First-principles data

We ran HSE06-D3(BJ)//r²SCAN+rVV10 on the reaction H* + H* → H2(g) (recombinative desorption) at two neighbouring atoms of a step's edge (C-H and C-H) on bilayer-stepped 4H-SiC(0001):H surface (2.62 nm² surface cell) (remark: r2SCAN+rVV10 missed its lab check on barriers; a higher saddle may lie on the way; a spin crossing wasn't calculated; the saddle covers only part of the step) and found that its forward activation energy is 4.75 eV.

When the reaction Al(CH3)2Cl* → Al(CH3)2* + Cl* on Al/Co-terminated CoAl(110) is calculated with r²SCAN+rVV10//rev-vdW-DF2 (remark: this method puts whole depositions too far uphill; the slab's lower magnetic state isn't used), the reaction energy with each species adsorbed separately is -0.26 eV.

When a surface O atom (bonded to Si, and to Hf of the adsorbate; 0.3 Å below the adsorbate-free surface's top heavy atom) beside the adsorbed product of the step O-H* + HfCl4 → O-HfCl3* + HCl on silanol-terminated SiO2 (α-cristobalite, (101) face) with 4.9 single ≡Si–OH sites per nm² (surface coverage 0.61 nm⁻²) is calculated with r²SCAN+rVV10 (remark: the product may have lower forms), the oxygen–silicon bond length is 1.62 Å and the interatomic distance of the O-Hf bond (substrate to adsorbate) is 1.92 Å.

We ran ωB97M-V/SMD//B3LYP-D4 on the second transition state in the aqueous cleavage of the B-O bond of [B(OH)2F-OSiH3]⁻ (a cluster model of borosilicate glass) by water (helped by H3PO4) (3 further explicit waters, etchant at 1 mol/L, dissociative path; at this point: B-O forms) and found that its intrinsic atomic orbital partial charge on the central boron atom is 1.00 e, its q_IAO(leaving O) is -0.89 e and its Wiberg bond index of the forming B–O bond is 0.23.

When the aqueous cleavage of the Si-N bond of Si(NH2)(OH)2-NHSiH3 (a cluster model of silicon nitride) by acid hydrolysis with H3O⁺ (3 further explicit waters, etchant at 1 mol/L, associative path) is calculated with r²SCAN-D4/SMD//B3LYP-D4 (remark: this method missed its lab check), the G(TS4) − G(separated reactants) for Si-N cleavage at 25 °C is -32.8 kJ/mol and the G_rel of the product complex (25 °C, reference: infinitely separated reactants) is -58.6 kJ/mol.

When a neutral Sc atom interacting with a neutral Nb atom in vacuum (lowest-energy electronic state found) is calculated with scalar-relativistic r²SCAN, the energy of the HOMO with the atoms 2 Å apart is -3.84 eV.

When the reaction CH3OH* → CH3* + OH* on Ru(0001) precovered with 1.9 (EtCp) per nm² (surface cell area 1.59 nm²) is calculated with r²SCAN+rVV10//rev-vdW-DF2 (remark: the same calculation in rev-vdW-DF2 missed its lab check on clean surfaces' barriers; a structure isn't fully relaxed; it binds differently on the clean surface; the clean surface's cell may differ in width), the ΔETS relative to the clean surface (gas-phase reference for both) is -0.24 eV.

We ran HSE06 on r²SCAN geometries on an O atom (bonded to 2 In and 2 Zn; 3.24 Å from the defect) at interstitial H (charge -1; as a hydroxyl; nearest metals Zn at 2.4 Å, In at 2.4 Å, In at 2.8 Å, Zn at 3.0 Å and In at 3.0 Å) in amorphous In-Zn mixed oxide with a molar In-to-Zn ratio of 1:2 (remark: such values missed their lab check; a learned potential made the glass; it may ionize in a larger cell; metals trap two of the electrons, and in HSE06 such forms are almost never as stable as charge +1) and found that its oxygen-17 quadrupolar coupling C_Q is 2.19 MHz.